Calculated properties

ramsdellite titanium dioxide [Pnma, No. 62], +3% axial strain in the [010] direction / GFN1-xTB (tight binding) / calculated minimum direct energy gap 2.032 eV [experiment: unstrained TiO2 (anatase, I41/amd): smallest direct gap = 3.5 eV]
monoclinic C10H8BrN3O2 [P21/m, No. 11] / HSE06+D3(BJ) / calculated minimum direct energy gap 3.339 eV / hole eff. mass (directional harmonic avg.) 4.362 m₀
Hg2Pb3S4Se [I-4m2] / HSE06 / calculated minimum direct energy gap 1.528 eV
rhombohedral BaSr2AsPO8 [R3m, No. 160] / GGA-PBEsol / calculated minimum direct energy gap 4.380 eV
orthorhombic Cs2Te3 [Cmc21, No. 36], +1% axial strain in the [100] direction / HSE06@PBE / calculated minimum direct energy gap 1.143 eV
Cs2InH5 [P4/mmm], -1% uniaxial strain along [110] / DSH / calculated minimum direct energy gap 4.129 eV
cinnabar cadmium telluride [P3121, No. 152] / HSE12s / calculated minimum direct energy gap 1.143 eV / median energy of optical excitations 4.326 eV [experiment: CdTe (zincblende, F-43m): band gap = 1.56 eV (300 K)]
monoclinic TaI3Br [C2/m, No. 12] / evGW0@r²SCAN / calculated minimum direct energy gap 1.729 eV